formula; case; method; lowest Wiberg bond order from Ru to the ligand's ring N; highest Wiberg bond order from Ru to the ligand's ring N; lowest Ru–H2O bond order (Wiberg); largest Ru–O(water) Wiberg bond index
[Ru(C6H5N3)2(H2O)4]³⁺(aq); "octahedral, doublet, ligand bound by 2 ring N, protonated at ring N ×2; ligand, in any protonation state: benzotriazole"; ωB97M-V/SMD//B3LYP-D4 with no outer waters; 0.51; 0.52; 0.32; 0.36